r2SCAN run on Ag4 Au5 Bi1 (No. 156) finished: energy of formation = 0.12 eV/atom